Simulation summary

Ta diffusion along the coincidence interface of Rh(111) with Si-terminated 3C-SiC(111), 4:3 coincidence cell, rotation angle 30°, SiC strained by 0.7% and 0.7% / r2SCAN (remark: this method missed its lab check; an idealized interface) / Em(Ta_Rh–V_Rh) along [-101] 2.08 eV / Em(Ta_Rh–V_Rh) along [1-21] 2.08 eV